[v2-sregTM] SbAt3 (space group R-3), 2D sheet, 1 ML: hole eff. mass (directional harmonic avg.) = 1.144 m_e
[SevenNet-l3i5 (machine-learned potential)] ZnAl (space group P4/mmm): formation energy from the elements = 0.01 eV/atom
[PET-MAD-S 1.6 (machine-learned potential)] Sn5SSe4(100) (space group C2/m), film thickness 12.1 Å (remark: doubtful: the cell, or its vacuum, may be too small for this result): surface energy σ = 0.14 J/m^2
[PBEsol] La2RuPd (space group Fm-3m), neutral Pd_La, cell size N_atoms = 32: N(E) within ~0.4 eV of EF = 0.651 states/eV per atom
[PBEsol] CrAl12, (001) film, about 8 Å thick, with Ga for the outermost Al (remark: doubtful): N(E) within ~0.2 eV of EF = 0.378 states/eV per atom, maximum local spin moment = 0.967 μB
[PBEsol] Ir3Ni(11-20) (space group P-6m2), film thickness 6.7 Å: N(E) within ~0.2 eV of EF = 1.581 states/eV per atom
[MACE-MPA-0 (machine-learned potential)] MgCoSn (space group P4/nmm): bulk modulus = 71 GPa
[PBEsol] NaAg2InCl6 (space group R3): calculated largest energy gap near the Fermi level = 1.636 eV, calculated energy separation between the highest filled and lowest empty states = 1.636 eV
[PBEsol] bridgmanite (MgSiO3) (space group Pnma), In_Mg, 1 in every 8 substituted: M_tot per cell = 0.926 μB, maximum local spin moment = 0.245 μB
[PBEsol] Y2Co2Ga (space group P4/mbm): volume = 17.7 Å3/atom
[r2SCAN] InAlS3, Se_S (site 1 of 3) in a sheet, 1 in every 24 substituted: ionization energy = 7.10 eV
[r2SCAN] Pd5Al2 (space group P-1): a-axis length = 4.549 Å, b = 6.673 Å, lattice parameter c = 7.215 Å
[r2SCAN] LiFeTi2O6 (space group R3), neutral V_O (site 1 of 2), cell size N_atoms = 40 (remark: not the ground state): M_tot per cell = 18 μB, maximum local spin moment = 3.979 μB
[r2SCAN+SOC] Zr4S5SeTe2 (space group Pm), 2D sheet, 1 ML (remark: doubtful: it includes the strain energy of another functional's geometry): formation energy from the elements = -1.58 eV/atom
[r2SCAN-L] MnGe2Cl6 (space group C2/m): calculated largest energy gap near the Fermi level = 2.163 eV, calculated energy separation between the highest filled and lowest empty states = 2.163 eV
[HSE06] Y5InAl4(110) (space group P4/mmm), film thickness 10.1 Å: calculated band gap Eg = 0.00 eV
[SevenNet-l3i5 (machine-learned potential)] GaAlO3 (space group Cm), Cl substituting for O (site 1 of 9), 1 in 27: substitution energy = 5.84 eV
[r2SCAN] InAl5P2Sb4 (space group P1): a-axis length = 4.237 Å, b = 8.510 Å, lattice parameter c = 9.509 Å
[r2SCAN+rVV10] SrAg2GeS4(010) (space group Pmn21), film thickness 13.0 Å: calculated band gap Eg = 2.00 eV; vs experiment: bulk SrAg2GeS4 (tetragonal): band gap = 1.73 eV
[vdW-DF3-opt2] Pd5Ag(010) (space group Cmmm), film thickness 17.6 Å (remark: doubtful: it includes the strain energy of another functional's geometry): surface energy σ = 1.95 J/m^2
[r2SCAN] SrScAgTe3 (space group Cmcm): formation energy from the elements = -1.28 eV/atom
[HSE06] InGa2AlS6(001) (space group C2/c), film thickness 6.2 Å: mean distance to the closest neighbouring atom = 2.271 Å, film thickness t from the outermost nuclear positions = 5.801 Å, shortest interatomic distance = 2.225 Å
[r2SCAN+SOC] VCd3Ga3 (space group R-3m): N(E) within ~0.4 eV of EF = 0.386 states/eV per atom
[HSE06] TiCoNiZn(110) (space group F-43m), film thickness 8.1 Å: E_vac − EF = 4.40 eV